| formula | symmetry | case | functional | remark | result |
|---|---|---|---|---|---|
| SnSe2 monolayer on a polar single-layer CuBiP2Se6 substrate | - | √3×√3-on-1×1 heterostructure, rotation angle θ = 30°, misfit strain in the polar layer, which is polarized away from the SnSe2 on its Cu-free side | rev-vdW-DF2 | not checked against measurements | electrostatic potential step (vacuum above minus below) -0.470 V |
| reaction Ir(EtCp)(cod)* + O* → Ir(cyclo[C(CHCH3)CHCHCHCH])(cod)* + OH* on Ir(211) | - | cod: 1,5-cyclooctadiene | rev-vdW-DF2 | a lower path, on which other bonds change too, may exist; the barrier may be far too high, as the path may not begin at the reactant's lowest pose | C-H distance in the transition state (breaking bond) 1.43 Å; H-O distance in the transition state (forming bond) 1.23 Å; magnitude of the transition state's imaginary frequency (rigid slab) 1567 cm-1; net Bader charge on the adsorbate in the transition state -0.72 e; zero-point correction to the forward barrier -0.15 eV |
| Ru at the Rh/TaN coincidence phase boundary, (111) plane of Rh against the N-terminated (0001) plane of WC-type TaN | - | 1 solute per 1.00 nm², 16:13 surface unit cell match, twist angle 13.9°, TaN strain 1.5% and 1.5% | DFT (r2SCAN) | this method missed its lab check; an idealized interface, with no sites tried inside the TaN; the host has moments that may be an artifact; the fracture surfaces are metastable | Rice-Wang change in the work of separation per solute atom (negative if embrittling) (solute on the Rh fracture surface) 0.00 eV; change in the work of separation per area (solute on the Rh fracture surface) 0.00 J/m² |
| amorphous In-Ga-Zn oxide (In:Ga:Zn = 2:1:2) | - | 17 O atoms (those within 4 Å of the defect) at an O vacancy holding two H (charge 0; as two H on metals; the missing O was bonded to 2 In and 1 Zn; nearest metals Zn at 2.0 Å, In at 2.1 Å, Zn at 2.9 Å, In at 3.1 Å and Zn at 3.4 Å) | DFT (r2SCAN) | not checked against measurements; a learned potential made the glass; includes a lasting rearrangement of the glass | mean initial-state O 1s binding-energy shift (relative to the same atoms without the defect) 0.03 eV |
| Ruddlesden-Popper Ba5Ti4O13 | - | stress-free, space group Fmm2, the ideal Ruddlesden-Popper cell's axes a ≤ b | DFT (PBEsol) | - | lattice constant a 4.001 Å; lattice constant b 4.001 Å; lattice constant c 36.901 Å; volume per formula unit 295.33 Å³ |
| W2C | P-31m | Cl trapped at a vacancy of W | RPBE on rescaled r²SCAN geometries | not checked against measurements | log10 of the vacancies per host atom needed to trap half of the Cl (100 °C) -51.6; log10 of the vacancies per host atom needed to trap half of the Cl (400 °C) -28.9; log10 of the vacancies per host atom needed to trap half of the Cl (800 °C) -18.4 |
| diamond cubic elemental silicon | - | pair made of tellurium at a substitutional site and aluminum at a substitutional site, charge 0, spin 1/2, about C3v symmetry, nucleus: Si with 4 Si at 2.35 to 2.36 Å, 5.77 Å from the atom with the most spin, mean of 3 alike | r²SCAN on HSE06 geometries | the cell is far too small for this state | net spin on the atom (in its Voronoi cell) 0.004 electrons |
| a free-standing (210) film of 8 cation layers cut from antipolar orthorhombic (Pbca) Hf0.5Zr0.5O2 | - | indexed on a 10.0 × 5.2 × 5.1 Å cell, Hf and Zr in alternate planes, with 3 H2O taken up on each face per 73 Å² cell | PBEsol on r²SCAN+rVV10 geometries | not checked against measurements; sensitive to the arrangement of H | magnitude of the difference between its faces' vacuum levels 0.07 eV |
| α-aluminium oxide | R-3c, no. 167 | aluminum-site manganese, charge 0, spin 2, about C1 symmetry, nucleus: Mn with 6 O at 1.88 to 2.08 Å, part of the defect and with the most spin | DD-PBE0 on HSE06 geometries | transition-metal guests' couplings missed their lab check; the orbital term is left out, and may be large | isotropic ⁵⁵Mn hyperfine coupling a -151 MHz; axial ⁵⁵Mn hyperfine coupling b (A∥ = a + 2b) -35.2 MHz |
| pristine monoclinic HfO2(-111) | - | surface O atom (bonded to H and 2 Hf; donating an H bond to S; 0.1 Å above the adsorbate-free surface's top heavy atom) beside reacted MeSH (split into CH3S (on Hf) and H (on O)), at a coverage of 0.76/nm² | PBEsol ΔSCF on r²SCAN+rVV10 geometries | its lab check passed, but had no case like this; other products may be lower | core-level O 1s binding energy (from the vacuum level of the adsorbate-free surface, calibrated to one measured line) 536.86 eV; core-level O 1s binding-energy shift (relative to the substrate's own line) 1.21 eV |
| a-InGaO (In:Ga = 1:1) | - | O atom (neighbours Ga at 1.82 Å (which has 4 O), Ga at 2.01 Å (5 O), In at 2.16 Å (6 O), In at 2.20 Å (7 O)), defect-free, melt-quenched sample 8, broadened by 1 eV, energy scale aligned to the experimental peak of ZnO | r²SCAN with half a core hole | such values missed their lab check; a learned potential made the glass | onset of the O K-edge absorption (where the cross-section reaches 0.25 Mb) 532.82 eV; centroid of the O K-edge absorption (over 528 to 548 eV) 539.25 eV; peak energy of the O K-edge absorption (1st of 3 peaks) 534.5 eV; peak energy of the O K-edge absorption (2nd of 3 peaks) 538.2 eV; peak energy of the O K-edge absorption (3rd of 3 peaks) 543.8 eV |
| a-GaZnO (Ga:Zn = 1:5) | - | Zn atom (bonded to 4 O; 3.98 Å from the defect) at an O vacancy holding two H (charge 0; as two H on metals; the missing O was bonded to 4 Zn; nearest metals Zn at 2.0 Å, Zn at 2.1 Å, Zn at 2.4 Å, Zn at 2.8 Å and Zn at 2.9 Å) | DFT (r2SCAN) | not checked against measurements; a learned potential made the glass; includes a lasting rearrangement of the glass; with the core hole its sign may differ | initial-state Zn 1s binding-energy shift (relative to its element's mean in the defect-free film) -0.42 eV; initial-state Zn 1s binding-energy shift (relative to the same atom without the defect) -0.10 eV |
| Co/Si-terminated (110) face of CoSi2 with one molybdenum atom substituted at a top-layer cobalt site | - | - | rev-vdW-DF2 | this method missed its lab check on pure metals; reference state: metastable, as the impurity lies lower away from the site | segregation energy (from the like site 3.8 Å deep, negative if this site is favored) -0.85 eV |
| S-decorated O vacancy near the interface of amorphous HfO2 on amorphous SiO2 | - | 0.3 angstroms inside the HfO2 (amorphous) from interface 1 | HISS | one site in one model; the passivant doesn't stay bonded at the defect; includes a wider rearrangement of the stack; an unsure charge correction; the same calculation in HSE06 missed its lab check | transition level above valence band of amorphous HfO2 (+6/0) 2.10 eV |
| moly disilicide | I4/mmm, no. 139 | O bound to the Mo vacancy, nearest neighbors of O: 3 Si | DFT (r2SCAN) | not checked against measurements | binding energy of interstitial O to the vacancy (positive if they attract, without zero-point energy) 3.42 eV; binding energy of interstitial O to the vacancy (positive if they attract, with zero-point energy) 3.44 eV |
| hexagonal lanthanum(III) oxide | - | pair made of a missing oxygen atom and lanthanum-site silicon, charge state +3, on the O site with 6 La neighbors at 2.73 Å and the O site with 4 La neighbors at 2.37–2.45 Å | DFT (r2SCAN) | such values missed their lab check, which had only other elements | initial-state La 3d binding-energy shift from the perfect crystal (one atom 4.8 Å from the defect's centre) 0.32 eV; initial-state La 3d binding-energy shift from the perfect crystal (one atom 5.4 Å from the defect's centre) 0.53 eV |
| vapor-phase conversion of IrCl3 into IrH(SiHCl2)Cl3 via SiH2Cl2 oxidative addition | - | - | ωB97X-D3(BJ) | - | Hirshfeld charge on the Ir in the first reactant 0.28 e; Si-H distance (reacting bond in the second reactant) 1.47 Å; Si-H Mayer bond order (reacting bond in the second reactant) 0.94; Hirshfeld charge on the Si in the second reactant 0.35 e |
| Nb3Al | Pm-3n | free-standing 0.2 nm thick (100) film, 1 atomic layer, both faces Al/Nb-terminated, 300 K, current along the more conductive in-plane <100> axis | RPBE on rescaled r²SCAN geometries | not checked against measurements; functionals differ widely on its moments | ballistic conductance per width (Fermi level shifted by -0.2 eV) 2.78 G₀/nm; ballistic conductance per width (Fermi level shifted by -0.1 eV) 2.42 G₀/nm; ballistic conductance per width (Fermi level shifted by +0.1 eV) 3.65 G₀/nm; ballistic conductance per width (Fermi level shifted by +0.2 eV) 3.60 G₀/nm |
| bixbyite indium sesquioxide | Ia-3, no. 206 | indium-site molybdenum, charge +2, spin 1/2, on the In site with 6 O at a mean 2.19 Å, about C2 symmetry, nucleus: Mo with 6 O at 1.87 to 2.19 Å, part of the defect and with the most spin | hybrid DFT (HSE06) | - | net spin on the atom (in its Voronoi cell) 0.813 electrons; net s spin on the atom (in its PAW sphere) 0.003 electrons; net d spin on the atom (in its PAW sphere) 0.753 electrons; net f spin on the atom (in its PAW sphere) 0.001 electrons |
| the reaction CH3CH2I* → CH2CH2I* + H* on Ru(0001) precovered with 5.9 Cl per nm² | - | 1.02 nm² cell | harmonic transition-state theory on r²SCAN+rVV10//rev-vdW-DF2 | the same calculation in rev-vdW-DF2 missed its lab check on clean surfaces' barriers; the barrier may be too high, as the path starts above the reactants' lowest state; any barrier to entering the layer is left out | log10 of the reaction probability per collision from the gas (300 °C, if the layer doesn't block it) -2.1 |
| non-crystalline SiO2 bearing 4.1 surface OH groups per nm² | - | reaction (O)2ZrCl2* + H2O → (O)2ZrCl(OH)* + HCl (co-reactant's ligand exchange; following O-H* + ZrCl4 → O-ZrCl3* + HCl and then O-H* + O-ZrCl3* → (O)2ZrCl2* + HCl; the grafted Zr is bonded to two O and one OH of the surface), 1.45 nm² supercell | r²SCAN+rVV10 | one patch of a glass that a learned potential made | highest occupied level of the slab (after the step, with any gaseous product gone, relative to vacuum) -8.32 eV; lowest unoccupied level of the slab (after the step, with any gaseous product gone, relative to vacuum) -2.41 eV; change in the cell's outward dipole (after the step, with any gaseous product gone, from the surface before the step) 0.03 e Å |
| 4H-SiC(0001) with an overlayer of Al2O3 | - | C atom (bonded to 1 F at 1.48 Å and 3 Si at 1.88 to 1.90 Å; bonded to the added F; 1.1 Å into the 4H-SiC from the interface at the C face (000-1) of 4H-SiC) at a C dangling bond (backed by three Si) with added F (charge 0; 0.4 Å into the 4H-SiC from the interface at the C face (000-1) of 4H-SiC) in a stack | HSE06 ΔSCF | atoms' shifts narrowly missed their lab check; one small model of the interface; includes a wider rearrangement of the stack | core-level C 1s binding-energy shift (relative to the mean line inside the 4H-SiC without the defect) 2.48 eV |
| a-InZnO (In:Zn = 1:5) | - | Zn atom (bonded to 3 O; to 4 O without the defect; 1.90 Å from the defect) at an O vacancy (charge 0; the missing O was bonded to 1 In and 3 Zn; nearest metals Zn at 1.7 Å, Zn at 1.9 Å, Zn at 2.0 Å, In at 2.6 Å and Zn at 3.1 Å) | DFT (r2SCAN) | such values missed their lab check; a learned potential made the glass; it may ionize in a larger cell | quadrupole coupling C_Q of ⁶⁷Zn -25.0 MHz; field-gradient asymmetry η 0.53 |
| polar orthorhombic (Pca21) HfO2 with La on 6.25% of the cation sites and compensating vacancies on 1.56% of the O sites | - | (001) film at 0% biaxial strain, one quasi-random Hf30La2O63 cell, uniform polarization reversal with the polar and spacer layers swapping roles | DFT (PBEsol) | not checked against measurements | switching barrier 40.9 meV per formula unit; energy of the reversed state relative to the start, with the dopants left in place 28.7 meV per formula unit; spontaneous polarization (half the charge switched along c) 47.3 μC/cm² |